SrTiN2 (P4/nmm), at 10 GPa | DFT-PBEsol (remark: doubtful) | electron effective mass m*: 0.18 m₀
InAl3P2As2 (Pm) | PBE+D3(BJ) | electron effective mass m*: 0.33 m₀
As2Se3 (C2/m), +2% uniaxial strain along [001] | PBE+D3(BJ) | electron effective mass m*: 0.21 m₀; vs lab value: unstrained As2Se3 (phase not stated): electron mass 0.36 m_e
ZrCoP (F-43m) | DFT-PBEsol | electron effective mass m*: 2.55 m₀